With DFT (PBEsol), we obtain for trigonal HfTiAsP (space group P-3m1, trigonal) a N(E) within ~0.2 eV of EF of 0.287 states/eV per atom, an isotropic shear modulus μ (Hill approximation) of 85.66 GPa, an isotropic Young's modulus in the Voigt–Reuss–Hill (VRH) scheme of 214.1 GPa, a c11 of 216.2 GPa, a c12 of 94.80 GPa and a c13 of 104.6 GPa. Calculations on the (110) surface of Fr2TlRhF6 (space group Fm-3m) (13.1 Å film) with hybrid DFT (HSE06) yield a ⟨dNN⟩ of 2.254 angstrom, a z_max − z_min of the slab's atomic positions of 12.10 angstrom and a closest atom–atom distance of 1.950 angstrom. Calculations on a titanium-on-tantalum substitution (site 3 of 3) in trigonal ZrTa5Al2C4 (space group P-3m1, trigonal) (on 1 of 20 sublattice sites) with DFT (PBEsol) yield a N(E) within ~0.4 eV of EF of 0.272 states/eV per atom. With hybrid DFT (HSE06), we obtain for orthorhombic MnNiGe(001) surface (space group Pnma, orthorhombic) (film 14.0 angstroms in thickness) a N(E) within ~0.2 eV of EF of 0.326 states/eV per atom, a spin polarization around the Fermi energy of -20.53 % and a largest atomic spin magnetic moment of 4.133 Bohr magnetons. Calculations on a neutral vacancy on the potassium sublattice in hexagonal KZnSb (space group P-6m2, hexagonal) (24-atom supercell, elemental reference states) with vdW-DF (remark: doubtful) yield an E_form of 2.30 eV. With mBEEF, we obtain for tetragonal CaSc2Pd2 (space group P4/mbm, tetragonal) a N(E) within ~0.4 eV of EF of 0.780 states/eV per atom. With DFT (r2SCAN), we obtain for a neutral vacancy on the zirconium sublattice (next to 4 P) in monoclinic Zr4GeP2 (space group P2_1/m, monoclinic) (28 atoms per supercell) a N(E) within ~0.4 eV of EF of 0.464 states/eV per atom. Calculations on monoclinic HfZr2Cr2N5(100) surface (space group C2/m, monoclinic) (film 10.4 angstroms in thickness) with DFT (r2SCAN) (remark: doubtful) yield a work function of 3.09 eV. Calculations on iridium on a lattice site in hcp Fe (on 1 of 36 sublattice sites) with DFT (PBEsol) (remark: doubtful: the cells may be in different spin or electronic states, so their differences needn't come from the stated change) yield a cell spin magnetic moment of 0.601 Bohr magnetons. With MS-PBEl, we obtain for cubic MoCr(110) surface (space group Pm-3m, cubic) (film 10.5 angstroms in thickness) a work function of 4.52 eV. With DFT (r2SCAN), we obtain for an aluminum-on-silicon substitution in β-ZrSi (on 1 of 12 sublattice sites) an energy of substitution of 0.62 eV. With DFT (LDA), we obtain for a neutral vacancy on the silver sublattice (next to 6 Ag, 3 In and 5 Mg) in orthorhombic Mg2Ag3In (space group Cmmm, orthorhombic) (36 atoms per supercell) a N(E) within ~0.4 eV of EF of 0.251 states/eV per atom. Calculations on a neutral Ge vacancy (site 1 of 2) in Si4CGe3 (space group P-4m2) (64-atom cell, from the pure elements) with PET-MAD-S 1.6 (machine-learned potential) yield an E_form of 2.03 eV. Calculations on tetragonal Y8InSe4(101) surface (space group I4/m, tetragonal) (film 11.3 angstroms in thickness) with hybrid DFT (HSE06) (remark: doubtful: it includes the strain energy of another functional's geometry) yield a specific surface energy of 1.04 J/m2. Calculations on a neutral vacancy on the selenium sublattice (site 2 of 2) in trigonal WMo3S4Se2Te2 (space group P3m1, trigonal) (36 atoms per supercell) with vdW-DF2 yield a calculated HOMO-LUMO gap of 0.000 eV. Calculations on monoclinic Cd5PbS6 (space group C2/m, monoclinic) with hybrid DFT (HSE06) yield an isotropic shear modulus μ (Hill approximation) of 32.98 GPa, an isotropic Young's modulus in the Voigt–Reuss–Hill (VRH) scheme of 86.09 GPa, a mixing enthalpy with respect to Fm-3m PbS and Fm-3m CdS of 4.667 meV atom⁻¹, a VRH Poisson's ratio of 0.305, a longitudinal wave speed cL in a polycrystal of 4.335 km s⁻¹ and a vt (polycrystal) of 2.296 km s⁻¹. Calculations on tetragonal YAu4Ag2 (space group I4/mmm, tetragonal) with r²SCAN-L yield a N(E) within ~0.4 eV of EF of 0.446 states/eV per atom. Calculations on orthorhombic Ca3Pt2Au(100) surface (space group Cmmm, orthorhombic) (film 9.8 angstroms in thickness) with PET-MAD-S 1.6 (machine-learned potential) yield a specific surface energy of 0.72 J/m2. Calculations on monoclinic ordered Cs0.6Rb0.4I (space group C2/m, monoclinic) with DFT (PBEsol) yield a V/N of 52.8 Å3/atom. Calculations on tetragonal PtNi5 (space group P4/mmm, tetragonal) with mBEEF yield a magnetic moment per atom of 0.67 μB per atom. Calculations on a bismuth-on-germanium substitution in orthorhombic CuGeO3 (x_Bi = 12.5%) with evGW@r²SCAN (remark: not the ground state) yield a calculated HOMO-LUMO gap of 2.075 eV. Calculations on a (110)-cut slab of TiTaMoIr (roughly 9 Å in thickness, outermost Ir sites occupied by Ni) with DFT (r2SCAN) yield a N(E) within ~0.2 eV of EF of 0.662 states/eV per atom. Calculations on a chlorine-on-oxygen substitution in tetragonal Sr2CoO2Br2 (space group I4/mmm, tetragonal) (on 1 of 10 sublattice sites) with rVV10 yield a N(E) within ~0.4 eV of EF of 0.328 states/eV per atom, a spin polarization around the Fermi energy of -73.92 %, a cell spin magnetic moment of 11.36 Bohr magnetons and a largest atomic spin magnetic moment of 2.010 Bohr magnetons. With r²SCAN+rVV10, we obtain for a scandium-on-hafnium substitution (13-fold site) in hexagonal Hf6RhSn2 (space group P-62m, hexagonal) (on 1 of 18 sublattice sites) an energy of substitution of -0.20 eV. Calculations on a neutral vacancy on the zinc sublattice (5-fold site) in tetragonal BaPtZn3 (space group I4mm, tetragonal) (25 atoms per supercell) with DFT (r2SCAN) yield a N(E) within ~0.4 eV of EF of 0.463 states/eV per atom. With evGW@r²SCAN, we obtain for monoclinic MgBe3Ge4P8 (space group C2, monoclinic) a median ħω of optical transitions of 5.368 eV. Calculations on orthorhombic LaAl2SnSi (space group Cmcm, orthorhombic) with HSE12s+SOC yield a V/N of 22.1 Å3/atom. With DFT (PBEsol), we obtain for trigonal RbLiRhF6(11-20) surface (space group P312, trigonal) (film 7.9 angstroms in thickness) a work function of 6.76 eV. Calculations on monoclinic H4FeO2Br2 (space group C2/m, monoclinic) with DFT (PBEsol) yield a largest atomic spin magnetic moment of 3.368 Bohr magnetons. Calculations on a silicon-on-aluminum substitution (site 1 of 3) in tetragonal CuAl5 (space group P4/mmm, tetragonal) (on 1 of 20 sublattice sites) with DFT (PBEsol) yield an energy of substitution of 0.34 eV. Calculations on the (0001) surface of RhPd2In6 (space group P-3m1) (10.8 Å film) with MS1 (remark: doubtful: it includes the strain energy of another functional's geometry) yield a specific surface energy of 0.79 J/m2. With DFT (PBEsol), we obtain for Li2AgAsS4 (space group I-42m) a hole conductivity effective mass (directional harmonic mean) of 1.338 m_e, an isotropic shear modulus μ (Hill approximation) of 13.59 GPa, an isotropic Young's modulus in the Voigt–Reuss–Hill (VRH) scheme of 36.77 GPa, a c11 of 58.68 GPa, a c12 of 42.36 GPa and a c13 of 34.05 GPa.